Formula & Symmetry & System & Theory & Remark & Result \\
\hline
IrCuO₄ (110) surface & #109 & t_film = 6.6 Å & HISS & doubtful & calculated bandgap energy 0.27 eV \\
MgTi₅ (112̄0) surface & #187 & t_film = 4.4 Å & DFT (r2SCAN) & - & near-Fermi-level density of states (DOS, window half-width ≈ 0.2 eV) 1.394 states/eV per atom \\
D019 MoCo₃ & - & W_Mo center, 1 out of 6 & SevenNet-0 (machine-learned potential) & - & ΔE_sub -0.23 eV \\
Mn₂ZrGe₂ (100) surface & #139 & t_film = 7.5 Å & r2SCAN+rVV10 & - & workfunction 4.52 eV \\
MnCo₃ (100) surface & #139 & t_film = 8.6 Å & DFT-PBEsol & doubtful & near-Fermi-level density of states (DOS, window half-width ≈ 0.2 eV) 1.606 states/eV per atom; near-E_F spin polarization -18.66 %; largest local magnetic moment (spin contribution) 3.401 μB \\
Cu₂CdI₄ & #42 & - & GFN1-xTB (tight binding) & - & directionally averaged hole effective mass (harmonic mean) 0.856 m0 \\
Ti₂VGe₂ & #127 & - & SevenNet-0 (machine-learned potential) & - & formation enthalpy -0.59 eV/atom \\
NaSrBi & P-62m & (10-10) surface, 14.4 Å film & hybrid DFT (HSE06) & - & surface energy per unit area 0.60 J m-2 \\
SrCaTi₂O₆ & #121 & - & rigid-ion Morse (force field) & - & mean atomic volume 11.7 Å^3/atom \\
LaIrZn & - & (112̄0)-oriented slab, ~11 Å thick, outermost Ir replaced by Pt & optB88-vdW & - & near-Fermi-level density of states (DOS, window half-width ≈ 0.2 eV) 0.681 states/eV per atom \\
Ag₃Cu₂Al₃ & #156 & - & DFT-PBEsol & - & lowest zone-center optical phonon frequency (negative if imaginary) 37.78 cm^-1 \\
Tl4InBr5 & I4/m & - & DFT-PBEsol & - & average electron effective mass 0.28 m0 \\
LaPtSiGe & Amm2 & - & BEEF-vdW & doubtful: it includes the strain energy of another functional's geometry & formation enthalpy -0.91 eV/atom \\
VRh3 & Pm-3m & Fe substituting for V, 12.5% Fe & WC & - & near-Fermi-level density of states (DOS, window half-width ≈ 0.4 eV) 0.799 states/eV per atom; near-E_F spin polarization 4.78 %; total spin moment m_s of the cell 4.072 μB; largest local magnetic moment (spin contribution) 3.122 μB \\
laurionite-type BaHOCl & - & neutral Hᵢ center, 32-atom supercell & AM05 & - & total spin moment m_s of the cell 1 μB; largest local magnetic moment (spin contribution) 0.296 μB \\
Ni6Ga8Al & R-3 & - & MACE-MPA-0 (machine-learned potential) & - & Hill-averaged shear modulus G_H 67.38 GPa; polycrystalline Young's modulus (Hill) 171.5 GPa; elastic modulus C11 206.6 GPa; elastic modulus C12 79.99 GPa; elastic modulus C13 70.86 GPa; elastic modulus C33 283.6 GPa \\
Ru6GeSi5 & Pmmm & neutral Si vacancy (site 1 of 3), 24-atom cell, from the pure elements & hybrid DFT (HSE06) & doubtful: it includes the strain energy of another functional's geometry & E_form 1.82 eV \\
FeZn₂ (001) surface & #141 & t_film = 5.4 Å & HSEsol & - & near-Fermi-level density of states (DOS, window half-width ≈ 0.2 eV) 0.258 states/eV per atom; near-E_F spin polarization -2.13 %; largest local magnetic moment (spin contribution) 2.920 μB \\
NbSn₂PtS₈ & #10 & 2D sheet, 1L & rVV10 & - & formation enthalpy -0.50 eV/atom \\
Co₃Al (112̄0) surface & #187 & t_film = 3.8 Å & DFT-PBEsol & - & average nearest-neighbor distance 2.359 Å; slab thickness d between the centres of the outermost atoms 2.904 Å; shortest interatomic distance 2.277 Å \\
HfZr2Ti5N4 & Pmm2 & Nb substituting for Ti (site 4 of 4), 1 in 15 & r2SCAN+SOC & - & near-Fermi-level density of states (DOS, window half-width ≈ 0.4 eV) 0.472 states/eV per atom \\
Heusler ScPd₂Al (110) surface & #225 & t_film = 6.7 Å & PET-MAD-S 1.6 (machine-learned potential) & - & surface energy per unit area 1.38 J m-2 \\
InGa₅AlP₇ & #44 & neutral Vac_Ga center (site 1 of 5), 28-site supercell, all Δμ = 0 relative to the elemental phases & PET-OMAD-S (machine-learned potential) & - & E_form 4.26 eV \\
Pb₃Sn₂S₃Se₂ & #8 & I_Se center (next to 6 Pb), 1 out of 6 & WC & doubtful: it includes the strain energy of another functional's geometry & ΔE_sub 0.67 eV \\
TiAl7 & C2/m & neutral Al vacancy (site 2 of 4), 32-atom cell & DFT-PBEsol & - & near-Fermi-level density of states (DOS, window half-width ≈ 0.4 eV) 0.518 states/eV per atom \\
MgCd₂Se₃ (101̄0) surface & #164 & t_film = 10.3 Å & DFT (LDA) & - & electron affinity 4.87 eV \\
Sr2Ca2La4In7Sn & Cm & close pair & PET-MAD-S 1.6 (machine-learned potential) & - & pair interaction energy E_int (negative values indicate attraction) 0.060 eV \\
SrTaNO₂ & #108 & neutral Vac_N center, 40-atom supercell & DFT-PBEsol & doubtful & total spin moment m_s of the cell 1.064 μB \\
InGa₃Sb₄Se₄Te₈ & #6 & - & r2SCAN+D3(BJ) & - & formation enthalpy -0.25 eV/atom \\
FrLiZnPo₂ (100) surface & #119 & t_film = 6.8 Å & hybrid DFT (HSE06) & - & calculated E_g^dir 1.371 eV \\
Ti₂Au & #139 & neutral Vac_Au center, 27-atom supercell, Ti-rich conditions & rMS-RPBEl & doubtful: it includes the strain energy of another functional's geometry & E_form 0.92 eV \\
MnCoPtZn & #216 & - & DFT-PBEsol & - & near-Fermi-level density of states (DOS, window half-width ≈ 0.4 eV) 0.675 states/eV per atom; near-E_F spin polarization 30.39 %; largest local magnetic moment (spin contribution) 3.087 μB \\